{"formula": "amorphous Ga-Zn oxide (Ga:Zn = 1:5)", "case": "O atom (bonded to 4 Zn; 2.73 Å from the defect) at interstitial H (charge +1; as a hydroxyl; nearest metals Zn at 2.4 Å, Zn at 2.6 Å, Zn at 2.6 Å, Zn at 2.6 Å and Zn at 2.7 Å)", "xc": "LAK on r2SCAN geometries", "remark": "such values missed their lab check; a learned potential made the glass; the sign means little, as η is near 1", "¹⁷O QCC (C_Q) [MHz]": -1.33}
{"formula": "one Sb atom on a free-standing trigonal-prismatic (1H) MoS2 monolayer lacking one S atom in the upper face and the S atom directly beneath it", "xc": "HSE06+rVV10 on r2SCAN+rVV10 geometries", "remark": "not checked against measurements", "out-of-plane migration barrier through the layer from the landing site [eV]": 2.93}
{"formula": "gas-phase reaction e + CrOF3 → CrF3 + O⁺ + 2e", "xc": "PBE0-D3(BJ)//ωB97X-D3(BJ)", "remark": "not checked against measurements", "thermochemical threshold at 0 K [eV]": 17.31}
{"formula": "amorphous phase of In-Ga-Zn-O with 5:1:6 cation stoichiometry", "case": "O atom (bonded to 1 In, 1 Ga and 2 Zn; 2.85 Å from the defect) at interstitial H (charge -1; as H on metal; nearest metals Zn at 1.7 Å, Zn at 1.8 Å, Zn at 2.7 Å, Zn at 3.1 Å and Zn at 3.2 Å)", "xc": "r2SCAN meta-GGA", "remark": "such values missed their lab check; a learned potential made the glass; usually not the lowest form at this charge", "¹⁷O QCC (C_Q) [MHz]": 3.36, "EFG tensor asymmetry": 0.68}
{"formula": "hydroxylated (-111) face of monoclinic-phase HfO2 bearing 2.3 terminal and 2.3 bridging OH groups per square nanometer", "case": "Cl atom (in Cl3Hf; bonded to Hf) of the adsorbed product of the step O-H* + HfCl4 → O-HfCl3* + HCl, surface coverage 0.76 nm⁻²", "xc": "r2SCAN ΔSCF on r2SCAN+rVV10 geometries", "remark": "its lab check passed, but had no case like this; the product may have lower forms", "Cl 2p3/2 binding energy (referenced to the vacuum level of the adsorbate-free surface, calibrated to one measured line) [eV]": 203.79}
{"formula": "orthorhombic intermetallic SrPb", "sg": "Cmcm", "case": "r2SCAN-relaxed structure, c < a < b", "xc": "PBEsol + Boltzmann transport with a constant mean free path", "remark": "the same calculation in r2SCAN missed its lab check; so anisotropic that a polycrystal's value can lie far from the mean", "apparent carrier concentration from the magnitude of the mean Hall coefficient at 295 K [×10²² cm⁻³]": 0.757, "ratio of Hall mobility to mean free path (in nm) at 295 K [cm²/Vs]": 2.52}
{"formula": "reaction HF + SiH2(OH)(SiH2PH2) → SiH2F(OH) + SiH3(PH2) in aqueous solution", "case": "undissociated solutes at 1 mol L⁻¹ in pure water, no explicit solvent molecules", "xc": "ωB97M-V/SMD//B3LYP-D4", "remark": "checked against only a few measurements; the continuum hydrates HF too weakly", "reaction free energy at 25 °C [kJ mol⁻¹]": -149.4, "electronic reaction energy [kJ mol⁻¹]": -142.0}
{"formula": "gaseous RuCl(CO)⁺", "case": "triplet, cation of: carbonylchlororuthenium", "xc": "PBE0-D3(BJ)//ωB97X-D3(BJ)", "electronic spin-state splitting E_quintet − E_triplet [eV]": 0.29}
{"formula": "a-Al2O3 (7.2 OH/nm²)", "case": "reaction O-H* + acetone → O-(acetone·H)*, lateral cell area 1.11 nm², under 10 Pa of gas", "xc": "transition-state theory on HSE06-D3(BJ)//r2SCAN+rVV10", "remark": "r2SCAN+rVV10 missed its lab check on sticking probabilities; includes a surface proton's move; one patch of a glass that a learned potential made; the slab has a lower form; with estimated vibrations", "common logarithm of the forward reaction rate coefficient (per second, from the adsorbed state) at 250 °C": 0.6}
{"formula": "α-WB", "sg": "I41/amd", "xc": "RPBE//rev-vdW-DF2", "remark": "not checked against measurements", "formation energy from the elements [eV atom⁻¹]": -0.4, "experimental value": "formation enthalpy = -63 kJ/mol, or -0.326 eV/atom (α, tetragonal Bg α-MoB-type, 298 K)"}
{"formula": "gas-phase dissociation SiMe2(NiPr2) → SiMe2 + NiPr2", "xc": "ωB97M-V//ωB97X-D3(BJ)", "remark": "not checked against measurements", "0 K bond dissociation energy [eV]": 2.66}
{"formula": "θ-tantalum(III) nitride", "sg": "P-6m2", "case": "Fe-on-Ta substitution (FeTa)", "xc": "r2SCAN meta-GGA", "remark": "not checked against measurements", "P_min, lowest principal value of the elastic dipole tensor P_ij (P > 0 for expansion) [eV]": -11.7, "intermediate principal elastic dipole component (sign convention: positive = expansive) [eV]": -3.6, "P_1 (elastic dipole principal values ordered P_1 ≥ P_2 ≥ P_3, positive for dilatation of the crystal) [eV]": -3.6}
{"formula": "BaTiO3 crystallized in a perovskite lattice", "case": "(110) film at -2% biaxial strain, space group Amm2, pseudocubic axes a ≤ b, single domain at 0 K and fixed strain", "xc": "DFT-LDA", "remark": "the same calculation in r2SCAN+rVV10 missed its lab check; the field probably drives it into or near another form; the cell is polar, so this may be a frozen ferroelectric's response", "through-thickness large-signal dielectric constant κ for a ±1 MV/cm field swing": 76.9, "P_ind normal to the film (E = 1 MV/cm, stiffer sense) [μC/cm2]": 4.80, "stored energy density at an out-of-plane field of 1 MV/cm in the stiffer direction [J/cm³]": 2.23}
{"formula": "gaseous GeCl(OH)⁻", "case": "doublet, anion of: chloro(hydroxo)germanium", "xc": "ωB97X-D3(BJ)", "Ge–Cl interatomic distance [Å]": 2.374, "Ge–O interatomic distance [Å]": 1.864, "bond angle ∠(Cl–Ge–O) [°]": 93}
{"formula": "Mo in place of one Rh atom in the top plane of the Rh(111) surface", "xc": "RPBE on rescaled rev-vdW-DF2 geometries", "remark": "the same calculation in rev-vdW-DF2 missed its lab check on pure metals", "substitution energy of Mo for Rh relative to bulk Mo and bulk Rh [eV]": -0.55, "E_seg (vs. equivalent site 4.3 Å deep, negative when this site is preferred) [eV]": 0.44}
{"formula": "silver–tungsten neutral-atom pair in isolation", "case": "zero of energy at infinitely separated atoms, lowest electronic state obtained", "xc": "scalar-relativistic LDA", "remark": "not checked against measurements", "pair potential V(r) at r = 0.9 Å [eV]": 403.6, "pair potential V(r) at r = 1 Å [eV]": 245.8}
{"formula": "Cl-adsorbed Cu(111) (θ = 4.6 Cl/nm², initially adsorbate-free surface)", "case": "reaction Cl(g) → Cl(surface), cell area 0.66 nm²", "xc": "r2SCAN+rVV10", "remark": "this method missed its lab check", "mean reaction energy between zero coverage and this coverage [eV]": -3.64}
{"formula": "am-InGaZnO4", "case": "O atom (bonded to 1 In and 3 Zn; 2.74 Å from the defect) at interstitial H (charge -1; as a hydroxyl; nearest metals Zn at 2.4 Å, Zn at 2.4 Å, Zn at 2.5 Å, In at 2.7 Å and Ga at 2.8 Å)", "xc": "HSE06 on r2SCAN geometries", "remark": "such values missed their lab check; a learned potential made the glass; metals trap two of the electrons, and in HSE06 such forms are almost never as stable as charge +1; includes a lasting rearrangement of the glass", "¹⁷O QCC (C_Q) [MHz]": 2.47}
{"formula": "interstitial oxygen near the interface between amorphous SiO2 and the underlying amorphous InGaZnO4", "case": "2.9 Å into the amorphous InGaZnO4 from interface 2, bonded to 2 O + 1 Zn at charge +2, bonded to 1 In + 1 Si + 2 Zn at charge -2, Fermi level at the VBM of amorphous InGaZnO4, against O2 molecules", "xc": "r2SCAN meta-GGA", "remark": "one site in one model; not checked against measurements", "E_f (q = +2) [eV]": 0.62, "E_f (q = 0) [eV]": 0.66}
{"formula": "C11b MoSi2 (112)[1-10] symmetric tilt grain boundary containing interstitial N", "case": "one segregated atom for every 0.82 nm² of boundary", "xc": "DFT (PBEsol)", "remark": "not checked against measurements", "E_seg at the most stable site, relative to a bulk MoSi2 interstitial site (negative = bound) [eV]": -1.23}
{"formula": "Hf-substituted perovskite SrTiO3 (1 Hf on Ti sites per 4 formula units)", "case": "(111) film clamped to the lattice of SrRuO3, space group P1, pseudocubic axes a ≤ b ≤ c, single domain at 0 K and fixed strain", "xc": "DFT-LDA", "remark": "the same calculation in r2SCAN+rVV10 missed its lab check; for one orientation of the dopants; seems to include a switch that may be irreversible; the cell is polar, so this may be a frozen ferroelectric's response; r2SCAN+rVV10 missed a lab check of how strain shifts anatase's soft mode; omits the quantum motion that keeps real SrTiO3 non-polar", "through-thickness polarization induced by a 1 MV/cm field (polarity with the stronger response) [μC/cm2]": 19.55, "energy density ∫E dP on charging to 1 MV/cm in the softer of the two out-of-plane directions [J/cm³]": 4.54}
{"formula": "Ti-doped ZnO (P63mc, 2.08% of Zn sites substituted, 8.8×10²⁰ cm⁻³)", "case": "periodically repeated neutral dopants, lattice constants fixed at the undoped r2SCAN values, no SOC", "xc": "r2SCAN meta-GGA", "remark": "the same calculation in HSE06 missed its lab check", "theoretical bandgap shift of the undoped host with the same number of added electrons and a uniform compensating background [eV]": -0.037, "absorption-edge upshift ΔE (undoped host + jellium, same electron concentration n) [eV]": 1.621, "Drude effective mass of the pure host with as many conduction electrons on a homogeneous positive background [m_e]": 0.522, "unscreened free-carrier plasma energy of the undoped crystal with as many electrons and a uniform neutralising background [eV]": 2.16}
{"formula": "single Cr atom on freestanding pristine monolayer 1T-HfSe2", "xc": "RPBE on r2SCAN+rVV10 geometries", "remark": "not checked against measurements; may not be converged", "out-of-plane migration barrier through the layer from the landing site [eV]": 2.36}
{"formula": "addition MoO2I2(g) + SiH4(g) → Mo(SiH3O)(OH)I2(g)", "xc": "ωB97M-V//ωB97X-D3(BJ)", "remark": "not checked against measurements", "H(products) − H(reactants) at 298 K [kJ mol⁻¹]": -107.9, "Gibbs free energy of reaction at 100 °C and 1 bar [kJ mol⁻¹]": -65.4, "Gibbs free energy of reaction at 200 °C and 1 bar [kJ mol⁻¹]": -53.3, "Gibbs free energy of reaction at 300 °C and 1 bar [kJ mol⁻¹]": -41.2, "Gibbs free energy of reaction at 400 °C and 1 bar [kJ mol⁻¹]": -29.3}